Calculated properties

Within r²SCAN, a H interstitial defect (H(i)) in zircon-type ZrSiO4 (charge state +1, C1 symmetry) is found to have a hydrogen–oxygen bond distance in the defect center of 0.996 Å, a H···O distance from the defect H atom to the nearest acceptor it points toward of 1.883 Å and a total spin moment m_spin of 0 Bohr magnetons.
Al incorporated on the Ge sublattice neighboring a H interstitial defect (Al(Ge)–H(i)) in rutile germanium dioxide (charge state 0, C1 symmetry) was studied in r²SCAN, where its hydrogen–oxygen bond distance in the defect center equals 0.984 Å, its H···O distance from the defect H atom to the nearest acceptor it points toward equals 1.967 Å, its mean Al–O distance (defect Al to 4 O neighbours) equals 1.867 Å and its total spin moment m_spin equals 0 Bohr magnetons.